First-principles data

Calculations on the Ni4 Pd1 Pt3 (110) surface (P4mm, tetragonal) (thickness t = 7.6 Å) with r2SCAN meta-GGA (remark: doubtful) yield a surface energy of 2.16 J m-2. With r2SCAN meta-GGA, we obtain for La-site Sr in Al9 Ca2 La1 (R-3m, rhombohedral) (site fraction 1/4) a substitutional energy of 0.91 eV. Calculations on Cu7 Pd1 Pt4 (P-3m1, trigonal) with r2SCAN meta-GGA yield a near-Fermi-level density of states (DOS, window half-width ≈ 0.4 eV) of 0.396 states/eV per atom. With MS1, we obtain for La substituting for Y in YCuSi (P63/mmc) (1 in 8) (remark: doubtful: it includes the strain energy of another functional's geometry) a substitutional energy of 0.37 eV.